crystal & symmetry & method & result \\
\hline
rubidium silver barium chloride (Rb2AgBaCl5) & Cmc2_1 & HSE06 & computed Eg^dir 4.57 eV; computed Eg (with SOC) 4.49 eV \\
RbAc2PaS6 & R3 & HSE06 & computed Eg^dir 3.37 eV; computed Eg (with SOC) 3.12 eV; computed lowest direct energy gap with spin–orbit effects 3.12 eV \\
C9H13CuN4S4 & P-1 & HSE06 & computed Eg^dir 1.48 eV; computed Eg (with SOC) 1.43 eV \\
Tl2Cu5Cm3S8 & Cm & r²SCAN & computed Eg^dir 1.67 eV \\
Na2CeYO4 & P2/m & HSE06 & computed Eg^dir 2.93 eV \\
PaCrGe2O8 & I-4m2 & HSE06 & computed Eg^dir 3.14 eV; computed Eg (with SOC) 3.07 eV \\
Sr2HfIrO6 & C2/m & HSE06 & computed Eg^dir 1.32 eV \\
IrSbS & Pbca & HSE06 & computed Eg^dir 2.17 eV; computed Eg (with SOC) 2.07 eV; computed lowest direct energy gap with spin–orbit effects 2.15 eV \\